Relaxed structures from a DFT study of I on P's site in Ga3AlP4 (P-43m)

They can include metastable forms and reference structures, such as a clean host or a free molecule. Learned potentials proposed many of the starting structures, and made any amorphous part.

A periodic cell (Al6Ga18IP23, charge +2), relaxed in r2SCAN:
48
Lattice="-5.4595 -5.4595 5.4595 -5.4595 5.4595 5.4595 -5.4595 0 -10.9189" pbc="T T T"
P -6.877 1.358 -6.789
Ga -7.948 -2.466 -5.713
Al -5.433 0.045 -5.444
Ga -8.232 2.736 -5.425
I -9.57 -4.077 -4.095
P -6.789 -1.321 -4.071
P -9.563 1.364 -4.089
Ga -10.899 2.734 -2.759
Ga -8.194 0.031 -2.728
Ga -2.748 -0.013 -2.747
Ga -5.433 2.702 -2.708
Ga -11.184 -2.463 -2.476
P -4.099 -1.356 -1.359
P -12.251 1.354 -1.395
P -6.831 1.369 -1.363
P -6.791 -4.067 -1.324
P -9.539 -1.317 -1.321
P -9.576 4.053 -1.312
Ga -8.193 -2.726 0.028
Al -10.903 0.045 0.049
Al -5.476 -0.006 -0.008
Ga -8.176 2.699 0.042
P -4.116 1.373 1.336
P -9.54 -4.085 1.369
P -12.245 -1.402 1.356
P -6.834 -1.354 1.368
P -1.412 -1.39 1.381
P -9.546 1.37 1.404
P -6.825 4.097 1.37
Ga -5.478 -2.725 2.709
Ga -8.188 -0.008 2.746
Ga -2.762 0.046 2.684
Ga -10.893 2.733 2.736
Ga -5.477 2.705 2.705
Ga -13.404 -0.249 2.989
P -6.87 -4.065 4.065
P -9.563 -1.355 4.097
P -4.128 -1.316 4.053
P -6.83 1.368 4.095
P -4.093 4.069 4.063
Al -5.681 5.266 5.255
Ga -8.218 2.708 5.445
Ga -8.229 -2.725 5.458
Al -10.903 -0.005 5.49
Al -5.47 0.029 5.465
P -6.88 -1.318 6.808
P -9.574 1.385 6.833
Ga -8.238 0.042 8.182

A periodic cell (Al6Ga18IP23), relaxed in r2SCAN with forces of up to 0.11 eV/Å left:
48
Lattice="-5.4595 -5.4595 5.4595 -5.4595 5.4595 5.4595 -5.4595 0 -10.9189" pbc="T T T"
P -6.869 1.308 -6.794
Ga -7.9 -2.414 -5.749
Al -5.442 0.017 -5.466
Ga -8.225 2.691 -5.434
I -9.589 -4.064 -4.059
P -6.769 -1.321 -4.06
P -9.574 1.329 -4.072
Ga -2.743 -0.016 -2.757
Ga -8.175 0.015 -2.72
Ga -10.91 2.725 -2.745
Ga -11.601 -2.011 -2.02
P -4.098 -1.365 -1.371
P -12.264 1.351 -1.403
P -6.808 1.377 -1.366
P -9.449 -1.335 -1.328
P -9.568 4.046 -1.326
Ga -8.159 -2.736 0.02
Al -10.917 -0.036 -0.029
Al -5.464 0.001 -0.01
Ga -8.179 2.692 0.028
P -12.26 -1.416 1.345
P -4.101 1.371 1.335
P -9.532 -4.09 1.355
P -6.818 -1.357 1.368
P -9.572 1.352 1.368
P -6.82 4.09 1.354
Ga -10.889 -2.745 2.734
Ga -5.47 -2.729 2.708
Ga -8.191 0.01 2.72
Ga -2.742 0.011 2.694
Ga -10.892 2.713 2.729
Ga -5.472 2.711 2.707
Ga -13.424 -0.246 2.947
P -6.855 -4.09 4.052
P -9.544 -1.361 4.077
P -4.139 -1.319 4.054
P -12.234 1.367 4.129
P -6.827 1.364 4.081
P -4.085 4.059 4.063
Al -5.612 5.293 5.293
Ga -8.204 -2.735 5.438
Ga -8.207 2.709 5.433
Al -10.887 -0.01 5.476
Al -5.479 0.006 5.47
P -6.87 -1.336 6.766
P -9.574 1.393 6.819
P -6.855 4.058 6.823
Ga -8.218 0.006 8.156

A periodic cell (Al6Ga18IP23, charge +1, atomic moments summing to 0.3 μB), relaxed in r2SCAN with forces of up to 0.11 eV/Å left:
48
Lattice="-5.4595 -5.4595 5.4595 -5.4595 5.4595 5.4595 -5.4595 0 -10.9189" pbc="T T T"
P -6.873 1.333 -6.804
Ga -7.906 -2.421 -5.759
Al -5.447 0.022 -5.452
Ga -8.223 2.724 -5.446
I -9.552 -4.07 -4.094
P -6.785 -1.325 -4.059
P -9.56 1.347 -4.101
Ga -2.747 -0.004 -2.753
Ga -10.908 2.723 -2.764
Ga -8.193 0.022 -2.735
Ga -5.439 2.708 -2.723
Ga -11.218 -2.424 -2.451
P -4.098 -1.357 -1.371
P -12.253 1.333 -1.405
P -6.833 1.375 -1.371
P -6.796 -4.069 -1.334
P -9.521 -1.323 -1.326
P -9.596 4.049 -1.327
Ga -8.189 -2.735 0.026
Al -10.903 0.026 0.026
Al -5.478 -0.001 -0.022
Ga -8.183 2.706 0.025
P -12.251 -1.404 1.329
P -4.129 1.375 1.329
P -9.549 -4.089 1.36
P -6.834 -1.352 1.357
P -1.406 -1.389 1.381
P -9.545 1.366 1.389
P -6.831 4.098 1.359
Ga -5.479 -2.732 2.693
Ga -8.188 0 2.738
Ga -2.77 0.031 2.679
Ga -10.89 2.722 2.733
Ga -5.485 2.71 2.703
Ga -13.41 -0.266 2.975
P -4.143 -1.319 4.042
P -6.86 -4.07 4.06
P -9.562 -1.358 4.085
P -6.834 1.37 4.093
P -4.087 4.065 4.056
Al -5.65 5.276 5.271
Ga -8.232 -2.74 5.444
Ga -8.216 2.715 5.441
Al -10.909 -0.005 5.474
Al -5.468 0.021 5.457
P -6.885 -1.322 6.779
P -9.575 1.381 6.816
Ga -8.233 0.028 8.169

A periodic cell (Al6Ga18IP23), relaxed in r2SCAN with forces of up to 0.20 eV/Å left:
48
Lattice="-5.4595 -5.4595 5.4595 -5.4595 5.4595 5.4595 -5.4595 0 -10.9189" pbc="T T T"
P -6.859 1.326 -6.79
Ga -7.578 -2.105 -6.026
Al -10.909 0.014 -5.456
Al -5.471 -0.03 -5.446
Ga -8.2 2.718 -5.441
I -9.54 -4.073 -4.081
P -9.531 1.332 -4.095
P -4.09 1.358 -4.101
P -12.301 4.063 -4.068
P -6.772 -1.329 -3.985
Ga -8.177 0.018 -2.707
Ga -2.751 -0.007 -2.737
Ga -10.882 2.705 -2.75
Ga -5.429 2.699 -2.71
Ga -11.329 -2.293 -2.31
P -12.23 1.321 -1.402
P -4.087 -1.363 -1.336
P -9.493 -1.319 -1.301
P -6.817 1.377 -1.339
P -9.563 4.041 -1.316
Ga -8.178 -2.747 0.036
Al -10.903 0.013 0.032
Al -5.463 0.005 0.007
Ga -8.168 2.707 0.047
P -4.108 1.391 1.337
P -12.242 -1.41 1.361
P -6.82 -1.367 1.372
P -9.55 1.371 1.409
P -6.821 4.098 1.384
Ga -5.469 -2.733 2.725
Ga -8.181 -0.002 2.74
Ga -2.762 0.017 2.697
Ga -5.473 2.71 2.722
Ga -10.889 2.718 2.777
Ga -13.434 -0.24 2.956
P -6.852 -4.096 4.07
P -9.548 -1.362 4.095
P -4.147 -1.317 4.054
P -6.827 1.365 4.102
P -4.091 4.061 4.079
P -12.242 1.363 4.152
Al -5.607 5.299 5.33
Ga -8.205 -2.74 5.442
Al -10.891 -0.013 5.499
Ga -8.196 2.714 5.464
P -6.878 -1.316 6.779
P -9.563 1.379 6.842
Ga -8.214 0.009 8.195

A periodic cell (Al6Ga18IP23), relaxed in r2SCAN with forces of up to 0.18 eV/Å left:
48
Lattice="-5.4595 -5.4595 5.4595 -5.4595 5.4595 5.4595 -5.4595 0 -10.9189" pbc="T T T"
P -6.878 1.309 -6.803
Ga -7.742 -2.275 -5.913
Al -5.465 -0.022 -5.47
Ga -8.222 2.7 -5.453
I -9.568 -4.106 -4.11
P -9.556 1.31 -4.105
P -4.091 1.349 -4.119
P -6.777 -1.338 -4.039
Ga -2.756 -0.022 -2.763
Ga -10.905 2.701 -2.771
Ga -8.188 -0.005 -2.732
Ga -5.439 2.687 -2.735
Ga -11.353 -2.295 -2.313
P -4.104 -1.376 -1.371
P -12.247 1.311 -1.426
P -6.828 1.361 -1.369
P -9.504 -1.334 -1.324
P -9.588 4.026 -1.336
Ga -8.182 -2.761 0.009
Al -10.919 -0.01 0.005
Al -5.475 -0.009 -0.018
Ga -8.185 2.686 0.02
P -12.259 -1.425 1.332
P -6.835 -1.378 1.347
P -4.118 1.369 1.321
P -9.562 1.349 1.381
P -6.834 4.082 1.351
Ga -5.483 -2.746 2.694
Ga -8.191 -0.013 2.721
Ga -2.762 -0.001 2.676
Ga -10.9 2.698 2.742
Ga -5.486 2.699 2.695
Ga -13.427 -0.283 2.956
P -6.865 -4.102 4.045
P -4.153 -1.329 4.031
P -9.561 -1.376 4.07
P -12.249 1.347 4.125
P -6.836 1.354 4.078
P -4.091 4.044 4.053
Al -5.629 5.27 5.285
Ga -8.222 -2.756 5.421
Al -5.47 -0.003 5.448
Ga -8.211 2.702 5.431
Al -10.898 -0.024 5.476
P -6.891 -1.336 6.761
P -9.574 1.373 6.814
P -6.857 4.049 6.825
Ga -8.228 -0.006 8.163

A periodic cell (Al6Ga18IP23), relaxed in r2SCAN with forces of up to 0.12 eV/Å left:
48
Lattice="-5.4595 -5.4595 5.4595 -5.4595 5.4595 5.4595 -5.4595 0 -10.9189" pbc="T T T"
P -6.881 1.318 -6.795
Ga -7.649 -2.164 -5.993
Al -5.477 -0.023 -5.461
Ga -8.22 2.711 -5.446
I -9.558 -4.075 -4.103
P -9.556 1.327 -4.1
P -4.1 1.359 -4.116
P -6.782 -1.33 -4.012
Ga -2.761 -0.009 -2.758
Ga -10.904 2.709 -2.76
Ga -8.191 0.015 -2.724
Ga -5.442 2.699 -2.726
Ga -11.382 -2.256 -2.277
P -4.099 -1.366 -1.36
P -12.249 1.319 -1.416
P -6.827 1.372 -1.359
P -9.499 -1.321 -1.316
P -9.579 4.038 -1.328
Ga -8.185 -2.75 0.019
Al -10.918 0.003 0.012
Al -5.473 0 -0.011
Ga -8.183 2.699 0.028
P -12.259 -1.413 1.345
P -4.117 1.382 1.323
P -6.834 -1.366 1.356
P -9.564 1.364 1.39
P -6.835 4.092 1.363
Ga -5.485 -2.737 2.705
Ga -8.194 -0.003 2.727
Ga -2.77 0.01 2.684
Ga -5.485 2.707 2.702
Ga -10.902 2.711 2.757
Ga -13.452 -0.243 2.937
P -4.163 -1.321 4.04
P -6.863 -4.1 4.055
P -9.561 -1.365 4.079
P -12.256 1.357 4.132
P -6.837 1.363 4.085
P -4.101 4.054 4.064
Al -5.62 5.291 5.309
Ga -8.218 -2.745 5.426
Ga -8.212 2.708 5.445
Al -10.905 -0.015 5.481
Al -5.47 0.008 5.454
P -6.893 -1.324 6.765
P -9.58 1.377 6.825
P -6.859 4.058 6.831
Ga -8.231 0.002 8.174

A periodic cell (Al12Ga36IP47, charge +2), relaxed in r2SCAN:
96
Lattice="5.4595 10.9189 5.4595 5.4595 5.4595 -10.9189 -5.4595 10.9189 -5.4595" pbc="T T T"
P 1.344 14.977 -12.242
Ga 2.75 13.624 -10.883
Al 0.011 16.394 -10.887
Ga 2.721 19.1 -10.878
P 4.048 9.605 -9.576
P 1.355 12.285 -9.565
P -1.369 15.022 -9.563
P 4.1 15.021 -9.551
P 4.091 20.48 -9.552
P 1.362 17.747 -9.533
Ga -0.01 8.201 -8.187
Ga 2.696 10.96 -8.17
Ga 0.031 13.674 -8.224
Ga 5.453 13.655 -8.178
Ga 2.74 16.38 -8.181
Ga 5.455 19.111 -8.187
Ga 2.728 21.842 -8.183
Ga 5.463 24.544 -8.199
Ga 5.195 8.456 -7.928
P -1.322 12.27 -6.87
P 4.05 6.81 -6.779
P 1.356 9.563 -6.828
P 6.849 9.599 -6.782
P 4.097 12.287 -6.818
P 1.369 15.018 -6.83
P 6.821 15.023 -6.828
P 4.098 17.749 -6.825
P 1.367 20.477 -6.829
P 6.817 20.484 -6.829
P 4.092 23.213 -6.824
Ga -2.47 13.915 -5.722
Al 10.705 16.172 -5.672
Ga 2.731 2.741 -5.468
Ga 8.155 13.628 -5.468
Ga 2.737 13.661 -5.465
Al 0.04 16.409 -5.47
Al 5.446 16.375 -5.463
Ga 2.738 19.12 -5.469
Ga 8.151 19.108 -5.457
Al 5.449 21.84 -5.466
Ga 2.695 8.215 -5.427
Al 0.03 10.935 -5.449
Al 5.448 10.95 -5.421
P 1.355 6.824 -4.103
P -1.323 9.517 -4.114
P 4.09 9.559 -4.091
I -4.098 12.279 -4.098
P 1.385 12.288 -4.098
P 6.816 12.294 -4.074
P 4.09 15.018 -4.093
P 9.512 14.99 -4.074
P -1.322 15.059 -4.07
P 1.387 17.753 -4.102
P 6.801 17.753 -4.102
P 4.094 20.482 -4.097
Ga 2.748 5.5 -2.761
Ga -0.008 19.086 -2.765
Ga 2.718 21.856 -2.769
Ga -2.728 5.458 -2.727
Ga 0.035 8.164 -2.708
Ga 5.455 8.201 -2.722
Ga 2.738 10.92 -2.72
Ga 0.041 13.641 -2.738
Ga 5.45 13.659 -2.722
Ga 2.737 16.383 -2.729
Ga 8.148 16.397 -2.739
Ga -2.469 10.663 -2.468
P 1.342 4.145 -1.41
P -1.364 6.827 -1.364
P 4.103 6.827 -1.362
P 1.369 9.561 -1.36
P 4.094 12.289 -1.362
P 1.367 15.021 -1.368
P 6.821 15.021 -1.365
P -1.362 17.749 -1.363
P 4.096 17.753 -1.365
P 1.384 20.45 -1.406
P -1.323 12.312 -1.323
Al 0.012 5.495 0.013
Ga 2.741 8.195 -0.007
Al 0.035 10.914 0.034
Al 5.455 10.915 -0.014
Ga 2.732 13.651 -0.004
Al -0.005 16.37 -0.005
Al 5.454 16.38 -0.008
Ga 2.718 19.085 0.003
P 6.816 12.292 1.34
P 1.365 6.852 1.364
P 4.092 9.562 1.361
P 1.368 12.303 1.368
P 4.09 15.025 1.359
P 1.36 17.735 1.36
Ga 2.721 5.5 2.721
Ga 2.709 10.915 2.708
Ga 5.463 13.648 2.692
P 4.065 12.317 4.064

A periodic cell (Al12Ga36IP47), relaxed in r2SCAN:
96
Lattice="5.4595 10.9189 5.4595 5.4595 5.4595 -10.9189 -5.4595 10.9189 -5.4595" pbc="T T T"
I 1.305 17.788 -14.962
Ga 2.733 10.903 -13.633
P 4.097 12.27 -12.271
P 1.351 14.969 -12.251
Al 5.463 10.915 -10.899
Ga 2.737 13.607 -10.891
Al -0.004 16.381 -10.911
Ga 2.745 19.107 -10.9
P 4.073 9.57 -9.6
P 1.341 12.28 -9.561
P -1.367 15.019 -9.555
P 4.096 15.007 -9.56
P 1.367 17.744 -9.553
P 4.103 20.472 -9.54
Ga 0.002 8.19 -8.177
Ga 2.73 10.922 -8.19
Ga 5.455 13.645 -8.183
Ga 0.017 13.659 -8.216
Ga 2.742 16.377 -8.195
Ga 5.465 19.105 -8.182
Ga 2.712 21.844 -8.208
Ga 5.461 24.538 -8.198
Ga 4.764 8.911 -7.439
P -1.319 12.253 -6.857
P 4.055 6.756 -6.796
P 1.368 9.545 -6.825
P 6.95 9.578 -6.825
P 4.093 12.297 -6.833
P 1.373 15.015 -6.839
P 6.826 15.006 -6.827
P 4.101 17.741 -6.823
P 1.372 20.472 -6.83
P 6.821 20.466 -6.818
P 4.087 23.197 -6.831
Ga -2.493 13.866 -5.7
Ga 2.733 2.736 -5.467
Al 5.424 10.839 -5.524
Al 0.035 10.904 -5.456
Ga 8.154 13.602 -5.461
Ga 2.75 13.659 -5.474
Al 0.034 16.391 -5.486
Al 5.46 16.366 -5.46
Ga 2.738 19.11 -5.466
Al 5.453 21.833 -5.467
Ga 2.721 8.164 -5.441
Ga 8.178 19.101 -5.445
P 1.33 6.804 -4.089
P -1.326 9.509 -4.112
P 4.083 9.536 -4.078
P 6.772 12.25 -4.118
P 1.4 12.266 -4.104
P -1.303 15.039 -4.096
P 4.094 15.014 -4.09
P 9.519 14.967 -4.091
P 1.381 17.742 -4.106
P 6.814 17.732 -4.091
P 4.101 20.467 -4.097
Ga 2.736 5.479 -2.752
Ga 0.044 13.619 -2.752
Ga 0.008 19.093 -2.751
Ga 2.733 21.835 -2.753
Ga 0.012 8.148 -2.703
Ga 5.456 8.195 -2.727
Ga 2.751 10.89 -2.706
Ga 5.457 13.632 -2.734
Ga -2.683 16.394 -2.734
Ga 2.731 16.369 -2.729
Ga 8.173 16.359 -2.721
Ga -2.507 10.688 -2.512
P 1.347 4.122 -1.405
P 4.102 6.819 -1.371
P 1.362 9.543 -1.36
P 4.096 12.279 -1.358
P 1.364 15.003 -1.369
P 6.806 14.998 -1.368
P 4.096 17.733 -1.364
P -1.339 17.755 -1.364
P 1.395 20.442 -1.395
P -1.317 12.292 -1.335
Ga 2.734 8.175 -0.003
Al 0.025 10.895 0.021
Al 5.459 10.904 -0.009
Ga 2.731 13.638 0
Al -0.004 16.359 -0.006
Al 5.448 16.355 0.003
Ga 2.73 19.072 0.005
P 6.827 12.275 1.348
P 1.376 6.822 1.37
P 4.096 9.546 1.357
P 1.366 12.283 1.366
P 4.085 15.003 1.37
P 1.365 17.719 1.364
Ga 2.718 10.9 2.715
Ga 5.463 13.628 2.707
P 4.072 12.288 4.07
Al 5.303 10.738 5.297

A periodic cell (Al12Ga36IP47, charge +1, atomic moments summing to 0.3 μB), relaxed in r2SCAN:
96
Lattice="5.4595 10.9189 5.4595 5.4595 5.4595 -10.9189 -5.4595 10.9189 -5.4595" pbc="T T T"
Ga 2.733 10.915 -13.643
P 1.338 14.975 -12.243
Ga 2.745 13.619 -10.894
Al 0 16.383 -10.895
Ga 2.72 19.1 -10.888
P 4.048 9.6 -9.575
P 1.354 12.285 -9.568
P -1.371 15.02 -9.558
P 4.096 15.015 -9.558
P 4.087 20.477 -9.551
P 1.357 17.743 -9.54
Ga -0.01 8.198 -8.186
Ga 2.7 10.95 -8.176
Ga 5.449 13.648 -8.182
Ga 0.023 13.665 -8.22
Ga 2.739 16.374 -8.184
Ga 8.17 16.373 -8.206
Ga 5.455 19.108 -8.187
Ga 2.725 21.84 -8.184
Ga 5.458 24.544 -8.196
Ga 5.151 8.482 -7.882
P -1.318 12.264 -6.876
P 4.043 6.805 -6.775
P 1.36 9.561 -6.831
P 6.844 9.597 -6.783
P 4.09 12.285 -6.82
P 1.363 15.017 -6.835
P 6.819 15.016 -6.83
P 4.097 17.745 -6.826
P 1.363 20.475 -6.83
P 6.818 20.48 -6.827
P 4.092 23.208 -6.825
Ga -2.42 13.946 -5.771
Al 10.721 16.174 -5.654
Ga 2.732 2.738 -5.466
Al 0.022 10.923 -5.46
Ga 8.157 13.627 -5.465
Ga 2.732 13.659 -5.469
Al 0.024 16.395 -5.478
Al 5.447 16.37 -5.465
Ga 2.736 19.115 -5.469
Ga 8.16 19.104 -5.457
Al 5.452 21.838 -5.467
Ga 2.696 8.206 -5.436
Al 5.439 10.935 -5.435
P 1.353 6.824 -4.104
P -1.324 9.513 -4.12
P 4.083 9.557 -4.095
I -4.101 12.294 -4.101
P 1.377 12.284 -4.103
P 6.806 12.286 -4.081
P 4.088 15.015 -4.095
P 9.512 14.985 -4.077
P -1.324 15.057 -4.073
P 1.379 17.747 -4.111
P 6.804 17.745 -4.101
P 4.097 20.477 -4.104
Ga 2.743 5.49 -2.756
Ga -0.007 19.086 -2.76
Ga 2.725 21.843 -2.76
Ga 0.026 8.159 -2.712
Ga 5.449 8.2 -2.726
Ga 2.732 10.914 -2.72
Ga 0.031 13.64 -2.737
Ga 5.449 13.655 -2.722
Ga 2.733 16.382 -2.733
Ga 8.156 16.385 -2.731
Ga -2.465 10.643 -2.464
P 1.342 4.14 -1.411
P -1.363 6.826 -1.362
P 4.1 6.827 -1.367
P 1.361 9.556 -1.363
P 4.091 12.286 -1.363
P 1.367 15.017 -1.371
P 6.815 15.017 -1.362
P 4.093 17.749 -1.364
P -1.364 17.751 -1.363
P 1.379 20.446 -1.405
P -1.332 12.311 -1.331
Al 0.006 5.478 0.007
Ga 2.736 8.189 -0.009
Al 0.021 10.91 0.022
Al 5.452 10.91 -0.011
Ga 2.731 13.649 -0.003
Al -0.01 16.366 -0.008
Al 5.453 16.378 -0.006
Ga 2.72 19.085 0
P 6.817 12.284 1.345
P 1.363 6.839 1.363
P 4.088 9.556 1.361
P 1.363 12.294 1.363
P 4.091 15.021 1.36
P 1.358 17.731 1.359
Ga 2.727 5.484 2.728
Ga 5.46 13.644 2.703
P 4.068 12.306 4.07

A periodic cell (Al6Ga18IP23), relaxed in r2SCAN with forces of up to 0.10 eV/Å left:
48
Lattice="-5.4595 -5.4595 5.4595 -5.4595 5.4595 5.4595 -5.4595 0 -10.9189" pbc="T T T"
P -6.855 1.339 -6.805
Ga -7.91 -2.45 -5.729
Al -10.916 0.016 -5.456
Al -5.428 0.004 -5.463
Ga -8.216 2.715 -5.452
I -9.522 -4.127 -4.075
P -6.766 -1.327 -4.069
P -9.55 1.334 -4.095
Ga -2.727 -0.012 -2.75
Ga -10.907 2.718 -2.761
Ga -8.184 -0.016 -2.729
Ga -5.432 2.698 -2.741
Ga -11.175 -2.451 -2.47
P -4.08 -1.355 -1.366
P -12.244 1.332 -1.398
P -6.83 1.36 -1.377
P -6.761 -4.036 -1.316
P -9.522 -1.327 -1.31
P -9.611 4.026 -1.325
Ga -8.168 -2.728 0.028
Al -10.909 0.002 0.041
Al -5.478 -0.01 -0.023
Ga -8.196 2.699 0.024
P -12.245 -1.431 1.31
P -4.113 1.366 1.332
P -9.52 -4.112 1.353
P -6.823 -1.357 1.373
P -9.55 1.344 1.405
P -6.825 4.088 1.357
Ga -5.452 -2.736 2.709
Ga -8.185 -0.011 2.746
Ga -2.735 0.031 2.675
Ga -10.879 2.741 2.741
Ga -5.48 2.695 2.699
Ga -13.123 -0.54 3.257
P -4.107 -1.315 4.049
P -6.84 -4.074 4.067
P -9.554 -1.372 4.088
P -6.827 1.361 4.097
P -4.098 4.053 4.06
Al -5.614 5.305 5.298
Ga -8.208 2.701 5.446
Ga -8.213 -2.746 5.451
Al -10.913 -0.01 5.462
P -6.873 -1.323 6.801
P -9.564 1.373 6.826
P -6.85 4.061 6.822
Ga -8.232 0.028 8.191

A periodic cell (Al6Ga18IP23, charge +2), relaxed in HSE06:
48
Lattice="-5.4595 -5.4595 5.4595 -5.4595 5.4595 5.4595 -5.4595 0 -10.9189" pbc="T T T"
P -6.867 1.343 -6.796
Ga -7.954 -2.468 -5.708
Al -5.434 0.044 -5.432
Ga -8.225 2.722 -5.431
I -9.565 -4.089 -4.088
P -6.795 -1.322 -4.065
P -9.563 1.359 -4.092
Ga -10.899 2.722 -2.754
Ga -8.197 0.034 -2.725
Ga -2.744 -0.014 -2.743
Ga -5.439 2.71 -2.707
Ga -11.182 -2.466 -2.481
P -4.101 -1.36 -1.364
P -12.257 1.346 -1.387
P -6.827 1.366 -1.36
P -6.795 -4.055 -1.324
P -9.535 -1.322 -1.32
P -9.588 4.068 -1.322
Ga -8.196 -2.726 0.04
Al -10.892 0.047 0.048
Al -5.472 -0.008 -0.012
Ga -8.183 2.707 0.027
P -12.247 -1.396 1.341
P -4.132 1.378 1.34
P -9.544 -4.085 1.382
P -1.401 -1.385 1.392
P -6.83 -1.348 1.365
P -9.53 1.367 1.4
P -6.831 4.092 1.367
Ga -5.473 -2.724 2.7
Ga -2.772 0.046 2.681
Ga -10.889 2.728 2.728
Ga -5.481 2.716 2.718
Ga -8.187 -0.014 2.753
Ga -13.398 -0.246 2.987
P -6.862 -4.06 4.063
P -9.565 -1.357 4.106
P -4.133 -1.316 4.056
P -6.834 1.369 4.1
P -4.081 4.075 4.07
Al -5.677 5.269 5.256
Ga -8.213 2.72 5.448
Ga -8.23 -2.732 5.461
Al -10.915 -0.008 5.486
Al -5.471 0.031 5.463
P -6.879 -1.316 6.801
P -9.577 1.384 6.814
Ga -8.24 0.048 8.173

A periodic cell (Al6Ga18IP23, charge +1, net moment 1 μB), relaxed in HSE06:
48
Lattice="-5.4595 -5.4595 5.4595 -5.4595 5.4595 5.4595 -5.4595 0 -10.9189" pbc="T T T"
P -6.874 1.344 -6.8
Ga -7.899 -2.411 -5.765
Al -5.446 0.023 -5.46
Ga -8.226 2.729 -5.443
I -9.562 -4.091 -4.102
P -6.784 -1.321 -4.066
P -9.562 1.347 -4.1
Ga -2.752 -0.007 -2.756
Ga -10.903 2.732 -2.765
Ga -8.196 0.018 -2.734
Ga -5.434 2.703 -2.721
Ga -11.224 -2.415 -2.442
P -4.104 -1.356 -1.369
P -12.251 1.345 -1.408
P -6.83 1.369 -1.371
P -6.791 -4.074 -1.33
P -9.529 -1.319 -1.321
P -9.583 4.05 -1.324
Ga -8.188 -2.734 0.022
Al -10.912 0.028 0.027
Al -5.477 0.001 -0.019
Ga -8.182 2.698 0.028
P -12.247 -1.407 1.337
P -4.121 1.374 1.328
P -9.549 -4.091 1.354
P -6.832 -1.352 1.356
P -1.409 -1.394 1.371
P -9.552 1.362 1.389
P -6.832 4.097 1.357
Ga -5.481 -2.729 2.699
Ga -8.188 -0.001 2.736
Ga -2.761 0.031 2.679
Ga -10.895 2.723 2.732
Ga -5.484 2.708 2.698
Ga -13.401 -0.269 2.98
P -4.138 -1.315 4.042
P -6.864 -4.076 4.059
P -9.563 -1.356 4.087
P -6.83 1.367 4.09
P -4.093 4.064 4.056
Al -5.659 5.269 5.265
Ga -8.227 -2.734 5.443
Ga -8.22 2.71 5.436
Al -10.906 -0.005 5.48
Al -5.468 0.019 5.458
P -6.884 -1.317 6.787
P -9.577 1.384 6.821
Ga -8.234 0.03 8.174

A periodic cell (Al6Ga18IP23), relaxed in HSE06:
48
Lattice="-5.4595 -5.4595 5.4595 -5.4595 5.4595 5.4595 -5.4595 0 -10.9189" pbc="T T T"
P -6.855 1.296 -6.802
Ga -7.913 -2.424 -5.736
Al -5.446 0.007 -5.459
Ga -8.215 2.683 -5.444
P -9.577 1.336 -4.073
I -9.611 -4.036 -4.036
P -6.774 -1.329 -4.05
Ga -2.738 -0.008 -2.756
Ga -8.177 0.02 -2.72
Ga -10.916 2.731 -2.748
Ga -11.597 -2.014 -2.02
P -4.096 -1.359 -1.373
P -12.263 1.351 -1.4
P -6.805 1.378 -1.367
P -9.439 -1.346 -1.335
P -9.57 4.05 -1.33
Ga -8.157 -2.739 0.024
Al -10.914 -0.047 -0.041
Al -5.464 0 -0.011
Ga -8.182 2.69 0.026
P -12.259 -1.416 1.337
P -4.106 1.364 1.339
P -9.539 -4.093 1.354
P -6.818 -1.351 1.369
P -9.573 1.345 1.361
P -6.822 4.093 1.351
Ga -10.889 -2.741 2.732
Ga -5.473 -2.729 2.707
Ga -8.194 0.013 2.723
Ga -2.747 0.005 2.7
Ga -10.883 2.709 2.729
Ga -5.471 2.716 2.706
Ga -13.431 -0.241 2.935
P -6.847 -4.089 4.064
P -9.546 -1.359 4.082
P -4.149 -1.323 4.063
P -12.239 1.367 4.122
P -6.826 1.367 4.081
P -4.074 4.059 4.061
Al -5.595 5.298 5.298
Ga -8.21 -2.737 5.444
Ga -8.209 2.712 5.434
Al -10.892 -0.006 5.474
Al -5.481 0.014 5.473
P -6.859 -1.345 6.759
P -9.575 1.39 6.819
P -6.854 4.068 6.817
Ga -8.206 0.004 8.151

A periodic cell (Al6Ga18IP23, charge +2), relaxed in DD-RSH-CAM:
48
Lattice="-5.4595 -5.4595 5.4595 -5.4595 5.4595 5.4595 -5.4595 0 -10.9189" pbc="T T T"
P -6.862 1.336 -6.797
Ga -7.956 -2.472 -5.703
Al -5.434 0.044 -5.43
Ga -8.224 2.719 -5.433
I -9.561 -4.087 -4.084
P -6.792 -1.32 -4.065
P -9.565 1.356 -4.095
Ga -10.902 2.719 -2.753
Ga -8.196 0.034 -2.725
Ga -2.744 -0.014 -2.742
Ga -5.441 2.713 -2.71
Ga -11.177 -2.469 -2.483
P -4.103 -1.356 -1.361
P -12.258 1.339 -1.382
P -6.826 1.366 -1.358
P -6.793 -4.055 -1.322
P -9.535 -1.32 -1.318
P -9.594 4.073 -1.322
Ga -8.195 -2.726 0.041
Al -10.89 0.047 0.048
Al -5.473 -0.008 -0.014
Ga -8.185 2.71 0.025
P -12.247 -1.391 1.335
P -4.137 1.374 1.337
P -9.547 -4.087 1.381
P -1.399 -1.382 1.392
P -6.827 -1.344 1.362
P -9.531 1.365 1.397
P -6.829 4.096 1.364
Ga -5.474 -2.724 2.699
Ga -2.776 0.044 2.683
Ga -10.887 2.729 2.728
Ga -5.48 2.717 2.718
Ga -8.186 -0.013 2.754
Ga -13.401 -0.243 2.984
P -6.859 -4.062 4.068
P -9.57 -1.353 4.108
P -4.138 -1.318 4.062
P -6.83 1.367 4.103
P -4.081 4.077 4.073
Al -5.673 5.271 5.259
Ga -8.212 2.721 5.448
Ga -8.232 -2.732 5.46
Al -10.916 -0.006 5.484
Al -5.471 0.031 5.463
P -6.874 -1.318 6.795
P -9.58 1.381 6.811
Ga -8.239 0.045 8.169
